Simulation summary

Within r²SCAN, pyrite-type IrO2 is found to have a shear modulus μ of 159 GPa and an elastic modulus (E) of 409 GPa.
Within GGA-PBEsol, Ir2La3 (space group #148) is found to have a shear modulus μ of 17 GPa and an elastic modulus (E) of 48 GPa.
Within r2SCAN+rVV10, RuHg12Mg3S16 (space group #42) is found to have a shear modulus μ of 14 GPa and an elastic modulus (E) of 38 GPa.
CdMgSi2As4 (space group #82) was studied in r²SCAN, where its shear modulus μ equals 34 GPa and its elastic modulus (E) equals 86 GPa.
Within r2SCAN+U, FeAlO(PO4) (space group P21/c) is found to have a shear modulus μ of 40 GPa and an elastic modulus (E) of 105 GPa.
CrMnTeO6 (space group #18) was studied in r2SCAN+U+rVV10, where its shear modulus μ equals 33 GPa and its elastic modulus (E) equals 85 GPa.
Ga4GeC4 (space group #186) was studied in r²SCAN, where its shear modulus μ equals 116 GPa and its elastic modulus (E) equals 278 GPa.
Bi4GeSe7 (space group #164) was studied in r2SCAN+rVV10, where its shear modulus μ equals 23 GPa and its elastic modulus (E) equals 56 GPa.
Within r²SCAN, InYO3 (space group #148) is found to have a shear modulus μ of 62 GPa and an elastic modulus (E) of 165 GPa.
Al2InAu6 (space group #15) was studied in r²SCAN, where its shear modulus μ equals 22 GPa and its elastic modulus (E) equals 61 GPa.
low-cristobalite GaPO4 was studied in r²SCAN, where its shear modulus μ equals 25 GPa and its elastic modulus (E) equals 53 GPa.
Within r2SCAN+rVV10, In2AsSe (space group #123) is found to have a shear modulus μ of 40 GPa and an elastic modulus (E) of 101 GPa.